1. C (space group #227), pair made of substitutional O and substitutional N, charge -1, Cs symmetry, atom: the defect's O, with 2 C as neighbours: DFT (r2SCAN) C–O–C bond angle 130 deg